Computed values

Br4 In1 V1 (C2/m, no. 12) was studied in r2SCAN+U+rVV10, where its formation energy equals -1.0 eV/atom.